Q: What does r2SCAN+rVV10 give for KBiHgSe3 (space group Cmcm)?
A: The net magnetic moment is 0.00 μB/atom.

Task: estimate the DFT-r2SCAN result for Hf₂Ta₃Pd (space group P4/mmm, no. 123).
Answer: volume 18.6 Å³/atom

Q: What does DFT-HSE06 give for lead indium tantalate (space group R3, no. 146)?
A: The formation energy is -1.87 eV/atom.

Task: estimate the DFT-PBEsol result for Zr₇N (space group R3̄, no. 148).
Answer: density 6.73 g/cm³ and states at Fermi level 1.33 per eV per atom

Task: estimate the r2SCAN+rVV10 result for Cs₃AuTe₂ (space group R3̄c, no. 167).
Answer: density 4.65 g/cm³ and cohesive energy 2.88 eV/atom

Q: What does DFT-HSE06 give for HfSeI2 (space group Pnma)?
A: The calculated least direct gap is 1.81 eV.

Q: What does DFT-r2SCAN give for SrPH (space group R3m)?
A: The density is 3.16 g/cm³ and the energy above competing phases is -70 meV/atom.

Task: estimate the DFT-r2SCAN result for RbCuSe (space group P4/nmm).
Answer: density 5.08 g/cm³, energy above competing phases 140 meV/atom and cohesive energy 3.08 eV/atom

Task: estimate the DFT-r2SCAN result for Ca₂ScP₂F (space group P3̄m1, no. 164) (remark: without LO-TO splitting).
Answer: highest zone-center phonon frequency 348 cm-1

Task: estimate the r2SCAN with independent particles and HSE06's gap, where absorption reaches 1 per μm result for LuYS₃ (space group Cmcm, no. 63) (remark: by direct transitions alone, 1.10 eV above the indirect gap).
Answer: photon energy at which absorption reaches 1 per μm 2.67 eV

Task: estimate the r2SCAN+rVV10 result for Pb₄OSe₃ (space group P4/nmm, no. 129).
Answer: density-of-states mass of the electrons 0.97 mₑ, electron mass in the lightest direction 0.19 mₑ, electron mass in the heaviest direction 9.44 mₑ, electrons' distance to the next band at their edge 0.01 eV, density-of-states mass of the holes 0.80 mₑ and hole mass in the lightest direction 0.13 mₑ

Q: What does r2SCAN+rVV10, harmonic give for ZrTe (space group P-6m2) (element: Te)?
A: The root-mean-square displacement of Te along one axis at 298 K by r2SCAN is 0.067 Å.